First-principles data

A neutral rhodium antisite on the titanium site (Rh<sub>Ti</sub>) (next to 7 Rh and 1 Ti) in Ti<sub>4</sub>Rh<sub>3</sub> (space group #148) (28-atom cell, Rh-rich) was studied in DFT-PBEsol, where its E<sub>form</sub> equals -1.0 eV.

A neutral gallium self-interstitial (Ga<sub>i</sub>) in Ta<sub>6</sub>Ga<sub>5</sub> (space group #194) (44-atom cell, Ta-rich) was studied in optPBE-vdW (remark: doubtful: it includes the strain energy of another functional's geometry), where its E<sub>form</sub> equals 0.7 eV.